DFT results

amorphous TiO2 with 4.1 OH per nm², tetrakis(dimethylamido)hafnium adsorbed on a full inhibitor layer of butanethiol (bound by BuSH + OH* → C4H9S* + H2O; 2.7 per nm²), less one molecule per cell,, 1.46 nm² cell
functional: r²SCAN+rVV10
remark: one patch of a glass that a learned potential made
shortest distance from the molecule's Hf to an inhibitor's S: 2.71 Å
minimum N(molecule)–Ti(surface) distance: 2.13 Å
Δz of the precursor's Hf from the undisturbed layer's top heavy atom, positive above it: 0.6 Å
net Bader charge of the adsorbed molecule: 0.15 e